Nb2SSe3 (space group P3m1) was studied in GFN1-xTB (tight binding), where its N(E) within ~0.2 eV of EF equals 1.506 states/eV per atom.
rhombohedral GeTe (pressure: 3 GPa) was studied in PBE0 (remark: doubtful: the step to a band edge, which was taken from another method's bands, may not hold here), where its calculated minimum direct band gap equals 1.028 eV.
K2BiAsSnS6 (space group No. 143) ((0001) biaxial strain, ε = +1%) was studied in r²SCAN, where its hole conductivity effective mass (directional harmonic mean) equals 1.115 m_e, its strain energy Es equals 1.462 meV atom⁻¹ and its mean in-plane stress σ∥ (positive = tensile) equals 0.914 GPa.
BiGaO3 (space group Pm-3m) was studied in PBEsol, where its me* equals 0.19 m_e.
Within GLLB-SC, TiSi3O8 (space group P3m1) (+4.5% biaxial strain in the (10-10) plane) is found to have a hole conductivity effective mass (directional harmonic mean) of 1.676 m_e.
the nickel germanide NiGe (space group No. 198) was studied in PBEsol (remark: doubtful: it includes the strain energy of another functional's geometry), where its formation energy equals -0.21 eV/atom.
Within PBE, MnIrNiSn7 intermetallic (space group No. 42) is found to have a total magnetic moment per atom of 0.00 μ_B/atom.
Within MEAM (force field), hexagonal close-packed Mg ((10-10) biaxial strain, ε = +1.5%) (remark: without LO-TO splitting) is found to have a highest Γ-point phonon frequency of 234 cm-1. Experimentally, unstrained Mg (hcp, P63/mmc) has a highest zone-centre phonon of 7.23 THz (290 K, Γ3+ mode, from force-constant fit to measured phonon data).
KYCd2Cl8 (space group Cm) was studied in HSE06@PBE, where its calculated minimum direct band gap equals 4.603 eV.
A two-dimensional crystal of GeS (+1.5% in-plane biaxial strain) was studied in HSE06@PBE, where its CBM depth below vacuum equals 2.96 eV.
the tantalum hafnium zirconium antimonide Ta3Hf2ZrSb2 (space group No. 6) was studied in PBEsol, where its N(E) within ~0.2 eV of EF equals 1.091 states/eV per atom.
Sr5OSe4 (space group No. 139) was studied in MACE-MPA-0 (machine-learned potential), where its G_Hill equals 29.74 GPa, its VRH Young's modulus equals 73.57 GPa, its elastic stiffness coefficient c11 equals 82.10 GPa, its elastic stiffness coefficient c12 equals 32.79 GPa, its elastic stiffness coefficient c13 equals 20.16 GPa and its elastic stiffness coefficient c33 equals 109.8 GPa.